compound; case; functional; remark; result
interstitial hydrogen near the interfaces of SiO2 with the two polar faces of GaN; N-face (000-1) GaN/SiO2 interface 2, 2.2 Å on the GaN side, bonded to 1 N in charge state +1, to 3 Ga in charge state -1; HSE06; "one site in one model; a metastable level; this method missed its lab check"; "transition level above valence band of GaN (0/-1) 1.69 eV; transition level below conduction band of GaN (0/-1) 1.52 eV; transition level above valence band of amorphous SiO2 (0/-1) 2.75 eV; transition level below conduction band of amorphous SiO2 (0/-1) 4.72 eV"
gallium dangling bond back-bonded to three nitrogen atoms near the interface of Si3N4 on polar GaN faces; 0.6 Å from the Si3N4/Ga-face GaN(0001) interface (interface 1), on the GaN side; HISS; "one site in one model; the defect moves or rebonds away from this site; the same calculation in HSE06 failed its lab check on Si and SiC"; transition level above valence band of GaN (+1/-1) 2.90 eV
interstitial hydrogen close to the interface between Al2O3 and GaN(0001); in a-Al2O3, 2.0 Å from interface 2 with the N face (000-1) of GaN, relaxed with 1 O bond(s) at charge +1 and 2 Al bond(s) at charge -1; HSE06; "one site in one model; its depth differs with its charge; this method missed its lab check"; "transition level above valence band of GaN (+1/-1) 2.60 eV; transition level below conduction band of GaN (+1/-1) 0.61 eV; transition level above valence band of amorphous Al2O3 (+1/-1) 3.83 eV; transition level below conduction band of amorphous Al2O3 (+1/-1) 1.61 eV"
H interstitial near where pseudomorphic Al0.25Ga0.75N meets the (0001) face of GaN; 2.7 Å from interface 1 on the GaN side, Ga-polar GaN(0001)/Al0.25Ga0.75N, bound to 1 N in the +1 charge state and 3 Ga in the -1 state; HSE06; "one site in one model; its depth differs with its charge; this method missed its lab check"; "transition level above valence band of GaN (+1/-1) 2.88 eV; transition level below conduction band of GaN (+1/-1) 0.33 eV; transition level above valence band of Al0.25Ga0.75N (+1/-1) 3.11 eV; transition level below conduction band of Al0.25Ga0.75N (+1/-1) 0.60 eV"
•Ga≡N3 defect near the Al2SiO5/GaN(0001) interface; 0.8 Å from the Al2SiO5/Ga-face GaN(0001) interface (interface 1), on the GaN side; HSE06; "one site in one model; one charge is only metastable; this method failed its lab check on Si and SiC"; transition level above valence band of GaN (0/-1) 3.53 eV